rSCAN gives rock-salt columbium carbide (+3.6% shear deformation between [110] and [001]) an electronic density of states near the Fermi level (within about 0.2 eV) of 0.352 states/eV per atom, an avg. Fermi velocity v$_{F}$ of 8.323 10⁵ m/s, an E(ε) − E(0) of 8.128 meV/atom and a σ$_{shear}$ of 6.514 GPa. r2SCAN predicts that Zr$_{3}$IrAu$_{2}$Zn$_{3}$ (#189) (in the Zr$_{3}$IrNi$_{2}$Zn$_{3}$ lattice) has an electronic density of states near the Fermi level (within about 0.2 eV) of 0.603 states/eV per atom. MS2 predicts that ScHfSnN (#186) has an electronic density of states near the Fermi level (within about 0.2 eV) of 0.381 states/eV per atom. PBEsol gives Tl$_{3}$BiS$_{4}$ (#139) an electronic density of states near the Fermi level (within about 0.2 eV) of 0.434 states/eV per atom, a Hill-averaged shear modulus G$_{H}$ of 17.18 GPa, a VRH-averaged elastic modulus E of 46.59 GPa, an elastic stiffness coefficient c$_{11}$ of 97.74 GPa, an elastic stiffness coefficient c$_{12}$ of 52.95 GPa and an elastic stiffness coefficient c$_{13}$ of 31.66 GPa. HSE06 predicts that MgHf$_{2}$In (#225) has an electronic density of states near the Fermi level (within about 0.2 eV) of 0.528 states/eV per atom and an avg. Fermi velocity v$_{F}$ of 4.661 10⁵ m/s. PBEsol predicts that ZrNb3C3 (R3m) (at 3 GPa) (remark: doubtful: the average over energy may be far from the value at the Fermi level itself, and can even change the other way) has an electronic density of states near the Fermi level (within about 0.2 eV) of 0.599 states/eV per atom. When Fe2O3 (R-3c) is measured, the ordered moment is 5 μB (α, corundum, for Fe, approximate, neutron diffraction). WC predicts that Fe2O3 (R-3c) has an electronic density of states near the Fermi level (within about 0.2 eV) of 0.821 states/eV per atom, a spin polarization P close to the Fermi level of -99.65 % and a largest on-site spin moment of 0.912 Bohr magnetons. r2SCAN+SOC gives TiNbSi$_{4}$ (#22) an electronic density of states near the Fermi level (within about 0.2 eV) of 0.246 states/eV per atom. r2SCAN gives MgSc$_{2}$Ag (#225) an electronic density of states near the Fermi level (within about 0.2 eV) of 0.839 states/eV per atom, an avg. Fermi velocity v$_{F}$ of 3.595 10⁵ m/s, a direction-averaged Drude plasma frequency of 4.224 eV and an orientation-averaged ρλ product of 11.44 10⁻¹⁶ Ω m². OFR2 gives MgY$_{2}$Au (#123) an electronic density of states near the Fermi level (within about 0.2 eV) of 0.805 states/eV per atom and an avg. Fermi velocity v$_{F}$ of 3.634 10⁵ m/s. r2SCAN gives Cu3Au-type NbIr$_{3}$ (external pressure of 2 GPa) an electronic density of states near the Fermi level (within about 0.2 eV) of 0.342 states/eV per atom and an avg. Fermi velocity v$_{F}$ of 6.583 10⁵ m/s. r2SCAN predicts that ScNi$_{4}$Cu (#216) has an electronic density of states near the Fermi level (within about 0.2 eV) of 1.003 states/eV per atom. r2SCAN gives CaAs$_{3}$ (#12) an electronic density of states near the Fermi level (within about 0.2 eV) of 0.059 states/eV per atom. mBEEF predicts that IrO$_{2}$ (iridium(IV) oxide) (#136) (-2% uniaxial deformation along [110]) has an electronic density of states near the Fermi level (within about 0.2 eV) of 0.468 states/eV per atom, an E(ε) − E(0) of 6.946 meV/atom and an axial stress under uniaxial loading (tensile positive) of -10.17 GPa. HSE06 gives Ta$_{2}$W$_{2}$MoN$_{5}$ (#156) (+2.4% uniaxial deformation along [0001]) an electronic density of states near the Fermi level (within about 0.2 eV) of 0.360 states/eV per atom, an E(ε) − E(0) of 10.66 meV/atom and an axial stress under uniaxial loading (tensile positive) of 14.18 GPa. r2SCAN gives PdNiGe (P4/nmm) an electronic density of states near the Fermi level (within about 0.2 eV) of 0.161 states/eV per atom, a direction-averaged Drude plasma frequency of 3.423 eV, a Drude plasma frequency for light polarized in the basal plane of 3.473 eV, an unscreened plasma frequency along c of 3.320 eV, an orientation-averaged ρλ product of 27.37 10⁻¹⁶ Ω m² and a (ρλ)_ab of 25.91 10⁻¹⁶ Ω m². PBEsol gives CoInSi (#11) an electronic density of states near the Fermi level (within about 0.2 eV) of 0.536 states/eV per atom. HISS predicts that Ag3AuSn2 (P-3m1) (on the lattice of Pd3AuSn2) has an electronic density of states near the Fermi level (within about 0.2 eV) of 0.277 states/eV per atom. r2SCAN gives WNi$_{3}$Mg$_{2}$ (#123) an electronic density of states near the Fermi level (within about 0.2 eV) of 0.574 states/eV per atom. LDA predicts that ScNbSn (#129) has an electronic density of states near the Fermi level (within about 0.2 eV) of 1.054 states/eV per atom. rev-vdW-DF2 gives Sc$_{3}$GaN (#221) an electronic density of states near the Fermi level (within about 0.2 eV) of 0.443 states/eV per atom. PBEsol predicts that TaW$_{3}$Nb$_{2}$ (#35) has an electronic density of states near the Fermi level (within about 0.2 eV) of 0.692 states/eV per atom, a Hill-averaged shear modulus G$_{H}$ of 94.33 GPa, a VRH-averaged elastic modulus E of 251.0 GPa, a direction-averaged Drude plasma frequency of 6.751 eV, an orientation-averaged ρλ product of 7.784 10⁻¹⁶ Ω m² and a Poisson's ratio from the Hill-averaged bulk and shear moduli of 0.330. optB88-vdW predicts that Nb$_{3}$In (#123) has an electronic density of states near the Fermi level (within about 0.2 eV) of 0.668 states/eV per atom. r2SCAN+SOC predicts that W$_{5}$Au (#65) (in the Ta$_{5}$Au lattice) has an electronic density of states near the Fermi level (within about 0.2 eV) of 0.536 states/eV per atom. optB88-vdW predicts that IrWO$_{5}$ (#38) has an electronic density of states near the Fermi level (within about 0.2 eV) of 0.246 states/eV per atom. LDA predicts that RuNiGe$_{2}$ (#225) has an electronic density of states near the Fermi level (within about 0.2 eV) of 0.898 states/eV per atom and an avg. Fermi velocity v$_{F}$ of 3.701 10⁵ m/s. r2SCAN predicts that VAu (P4/nmm) (at 16 GPa) has an electronic density of states near the Fermi level (within about 0.2 eV) of 0.572 states/eV per atom, an avg. Fermi velocity v$_{F}$ of 3.761 10⁵ m/s, a spin polarization P close to the Fermi level of 24.69 % and a largest on-site spin moment of 0.774 Bohr magnetons. HSE06 gives V4ZnC2S (P-6m2) an electronic density of states near the Fermi level (within about 0.2 eV) of 0.494 states/eV per atom. HSE06 predicts that ordered Ti$_{0.75}$Zr$_{0.25}$ (#65) has an electronic density of states near the Fermi level (within about 0.2 eV) of 1.154 states/eV per atom and an avg. Fermi velocity v$_{F}$ of 4.040 10⁵ m/s. PBEsol+SOC predicts that PrAgO (#129) has an electronic density of states near the Fermi level (within about 0.2 eV) of 2.172 states/eV per atom, a largest on-site spin moment of 1.814 Bohr magnetons and a max. abs. orbital moment on a single atom of 1.835 Bohr magnetons. PBEsol gives MgRhPdZn (#216) an electronic density of states near the Fermi level (within about 0.2 eV) of 0.305 states/eV per atom, an avg. Fermi velocity v$_{F}$ of 6.642 10⁵ m/s, a Hill-averaged shear modulus G$_{H}$ of 68.61 GPa, a VRH-averaged elastic modulus E of 178.7 GPa, an elastic stiffness coefficient c$_{11}$ of 210.6 GPa and an elastic stiffness coefficient c$_{12}$ of 120.5 GPa. rSCAN gives CaPdNiP$_{2}$ (#119) (+3.6% strain along the [001] axis, no transverse cell relaxation) an electronic density of states near the Fermi level (within about 0.2 eV) of 0.466 states/eV per atom.